formula, space group, case, method, remark, result
gaseous CH3CF2, -, "name: 1,1-difluoroethyl radical", G0W0@ωB97X-D3(BJ)//ωB97X-D3(BJ), not checked against measurements, "binding energy of occupied level 13 counted down from the HOMO, degenerate levels counted once 19.4 eV; binding energy of occupied level 14 counted down from the HOMO, degenerate levels counted once 21.8 eV; binding energy of occupied level 15 counted down from the HOMO, degenerate levels counted once 25.3 eV; binding energy of occupied level 16 counted down from the HOMO, degenerate levels counted once 38.0 eV; binding energy of occupied level 17 counted down from the HOMO, degenerate levels counted once 39.5 eV"
OH-terminated α-cristobalite SiO2(101) with 4.9 single Si-OH groups per nm², -, "band of the antisymmetric Hf-Cl stretch of Cl bonded to Hf (one mode per cell) at the reacting site after the step Zn-O-H* + HfCl4 → Zn-O-HfCl3* + HCl (earlier: ZnMe2 binds at O-H and loses Me as CH4, then H2O replaces the grafted group's Me with OH, releasing CH4), 1.6 nm² cell", GGA-PBEsol, "not checked against measurements; the product may have lower forms; less sure, as it couples to atoms that were held; rough, from few k-points", in-plane IR intensity per cell (x + y) 19 km/mol
one N atom on free-standing monolayer h-BN with a four-atom hole (one N and its three neighbours), -, where it lands, rev-vdW-DF2 on r²SCAN+rVV10 geometries, bonds of the sheet break open, total magnetization 1 μ_B
amorphous oxide with a metal composition of In:Ga:Zn = 1:1:4, -, "O atom (bonded to 1 In, 1 Ga and 2 Zn; 2.80 Å from the defect) at interstitial H (charge -1; as H on metal; nearest metals In at 1.8 Å, In at 2.1 Å, Zn at 2.2 Å, Zn at 2.4 Å and Zn at 3.2 Å)", r2SCAN meta-GGA, such values missed their lab check; a learned potential made the glass; usually not the lowest form at this charge, ¹⁷O quadrupolar coupling constant C_Q 2.83 MHz; quadrupolar asymmetry 0.42
tantalum nitride (TaN), P-62m, Fe_i migration, r2SCAN meta-GGA, not checked against measurements; may not be converged with the cell's size; a lower path may be missing, dissolution energy of Fe at the rate-limiting saddle point (reference: bulk iron) 8.33 eV
Mg on Ga's site with added H near the interface of SiO2 on the polar faces of GaN, -, "3.5 Å into the GaN from interface 1, the Ga face, (0001), of GaN against SiO2", HSE06 hybrid DFT, one site in one model, net spin moment of the cell at charge 0 0.00 μ_B
"Mg-Zr codoped zincblende AlN with 12.5% and 12.5% of the cations replaced, respectively", -, "stress-free, one quasi-random Al36Mg6Zr6N48 cell", GGA-PBEsol, not checked against measurements, energy above the wurtzite phase 38.9 meV per formula unit
F-covered amorphous Al2O3 (7.2 F atoms/nm²), -, "ligand transfer F* + Ga(NMe2)3 → NMe2* + GaF(NMe2)2, which hands NMe2 to a top Al atom (originally bonded to 2 O and 2 F), 1.11 nm² cell", ωB97M-V//r²SCAN+rVV10, "r2SCAN+rVV10 missed its lab check on barriers; a higher saddle may lie on the way; one patch of a glass that a learned potential made; the surface is metastable, as it has a lower form", "activation energy from the adsorbed state 1.09 eV; relative energy of the transition state, with the separated reactants as zero -1.12 eV; reverse barrier height referenced to the adsorbed products 0.17 eV; effective barrier including desorption, defined as the largest rise from any state to a later state 2.44 eV"